{"formula": "TaVSi2", "sg": "Pmmm", "case": "at 20 GPa", "xc": "revPBE", "calculated band-gap energy [eV]": 0.0}
{"formula": "TiN", "sg": "P63/mmc", "xc": "DFT-PBE", "remark": "doubtful: it includes the strain energy of another functional's geometry", "formation energy per atom [eV atom⁻¹]": -1.4, "expt.": "TiN (rock-salt (B1), Fm-3m): formation enthalpy = -338 kJ/mol (293 K)"}
{"formula": "CrH2", "sg": "Fm-3m", "xc": "DFT-r2SCAN", "remark": "not the ground state; doubtful", "average volume per atom [A^3/atom]": 7}
{"formula": "Mn4GaAlB4", "sg": "Cmmm", "case": "+2% biaxial strain in the (010) plane", "xc": "MACE-MPA-0 (machine-learned potential)", "average volume per atom [A^3/atom]": 9}
{"formula": "WMo3S6Se2", "sg": "Cm", "case": "at 3 GPa", "xc": "GFN1-xTB (tight binding)", "remark": "doubtful: it relaxed to a cell whose proportions differ from the given one's by over 8%", "electron effective mass m* [m₀]": 0.99}
{"formula": "NbW3S8", "sg": "P-6m2", "xc": "PBE+D3(BJ)", "crystallographic density Dx [g/cc]": 7.055, "average nearest-neighbor distance [angstrom]": 2.421, "lattice parameter along the a axis [angstrom]": 3.189, "unit-cell edge length c [angstrom]": 24.08, "mean Nb-site bond distance (CN = 6) [angstrom]": 2.441}
{"formula": "Ge3Si3N8", "sg": "Pm", "case": "+2.4% biaxial strain in the (100) plane", "xc": "HSE06@PBE", "calculated band-gap energy [eV]": 4.0}
{"formula": "NiNa3P2O8", "sg": "C2/c", "xc": "PBE+U", "average volume per atom [A^3/atom]": 12}
{"formula": "Zn3PSb", "sg": "Pmm2", "case": "-2.4% biaxial strain in the (001) plane", "xc": "DFT (LDA)", "average in-plane normal stress (+ tensile, − compressive) [GPa]": -2.505}
{"formula": "cadmium germanium arsenide", "sg": "Amm2", "xc": "DFT-r2SCAN", "remark": "doubtful: it includes the strain energy of another functional's geometry", "formation energy per atom [eV atom⁻¹]": 0.0, "expt.": "CdGeAs2 (I-42d): formation enthalpy = -0.168 eV/atom"}
{"formula": "GST124", "case": "2D sheet", "xc": "DFT-r2SCAN", "remark": "doubtful", "ionization potential [eV]": 4.7}
{"formula": "ZrTi2N3", "sg": "I4/mmm", "xc": "SevenNet-0 (machine-learned potential)", "formation energy per atom [eV atom⁻¹]": -1.7}
{"formula": "Co3HfB2", "sg": "P6/mmm", "xc": "DFT-r2SCAN", "remark": "doubtful", "density of states N(E) averaged over approximately EF ± 0.2 eV [states/eV per atom]": 0.343}
{"formula": "gallium telluride", "case": "2D sheet", "xc": "DFT-PBE", "electron affinity (EA) [eV]": 3.9}
{"formula": "SnSrBr4", "sg": "P4/nmm", "case": "at 3 GPa", "xc": "r2SCAN+rVV10", "lattice parameter along the a axis [angstrom]": 5.447, "unit-cell edge length c [angstrom]": 11.33, "crystallographic density Dx [g/cc]": 5.199, "average nearest-neighbor distance [angstrom]": 2.909, "minimum first-shell distance around Br [angstrom]": 2.695, "largest Br–ligand distance in the first coordination shell [angstrom]": 3.414}
{"formula": "AlTa", "sg": "Cmmm", "xc": "revTPSS", "density of states N(E) averaged over approximately EF ± 0.2 eV [states/eV per atom]": 0.364, "Fermi velocity averaged over the Fermi surface [10⁵ m/s]": 5.697}